Simulation summary

| Formula | Space group | Method | Result |
|---|---|---|---|
| Ni2Pt3Co3 | R3m, no. 160 | EAM (force field) | elastic constant C44 60.04 GPa |
| HgZnSeTe | P3m1 | GGA-PBE | elastic constant C44 14.43 GPa; Poisson's ratio (Hill average) 0.323; longitudinal speed of sound in a polycrystal 3.153 km/s; transverse speed of sound in a polycrystal 1.611 km/s; elastic Debye temperature 172.9 K |
| Ni2Co3Si10 | R-3m, no. 166 | PET-OMat-S (machine-learned potential) | elastic constant C44 53.17 GPa; Poisson's ratio (Hill average) 0.337 |
| Al2GaScO6 | R3, no. 146 | LDA | elastic constant C44 104.3 GPa; Poisson's ratio (Hill average) 0.292; longitudinal speed of sound in a polycrystal 8.930 km/s; transverse speed of sound in a polycrystal 4.840 km/s; elastic Debye temperature 764.9 K |